crystal, space group, case, theory, remark, surface energy σ [J m-2]
In₆Al, #12, "(001) facet, film 9.4 angstroms in thickness", PBE, -, 0.38
aluminum antimonide, #216, "(110) facet, film 13.1 angstroms in thickness", PBEsol, -, 0.63
Sn₂CGe, #160, "(112̄0) facet, film 7.8 angstroms in thickness", PBEsol, -, 0.64
strontium diazenide, #139, "(001) facet, film 12.6 angstroms in thickness", LDA, -, 0.81
LaY, P3m1, "(11-20) surface, 3.7 Å film", PBE, -, 0.97
GaAl₂P₃, #156, "(112̄0) facet, film 5.8 angstroms in thickness", r²SCAN, -, 1.06
CaZn2Sb2, P-3m1, "(10-11) surface, 6.9 Å film", r²SCAN, doubtful: it includes the strain energy of another functional's geometry, 0.35
Cd₂ZnSSe₂, #119, "(100) facet, film 4.2 angstroms in thickness", LDA, doubtful: it includes the strain energy of another functional's geometry, 0.41
ZnSiPAs, R3m, "(11-20) surface, 9.7 Å film", PBE+D3, doubtful: it includes the strain energy of another functional's geometry, 0.62
ZrRe2, P63/mmc, "(10-10) surface, 4.6 Å film", PET-MAD-S 1.6 (machine-learned potential), -, 3.03
AgInSn, #156, "(112̄0) facet, film 3.5 angstroms in thickness", r²SCAN+D3(BJ), doubtful: it includes the strain energy of another functional's geometry, 0.71
InGaAlN₃, #8, "(010) facet, film 14.7 angstroms in thickness", r²SCAN+rVV10, doubtful: it includes the strain energy of another functional's geometry, 1.98
WMo₂, #164, "(101̄0) facet, film 3.8 angstroms in thickness", PBE, doubtful: it includes the strain energy of another functional's geometry, 3.00
HfZrCN, #11, "(010) facet, film 9.7 angstroms in thickness", PBE, doubtful: it includes the strain energy of another functional's geometry, 3.21
Ti₃CN₂, #139, "(001) facet, film 6.4 angstroms in thickness", WC, doubtful: it includes the strain energy of another functional's geometry, 1.36
rock-salt lutetium bismuthide, #225, "(001) facet, film 9.3 angstroms in thickness", MACE-MPA-0 (machine-learned potential), -, 0.46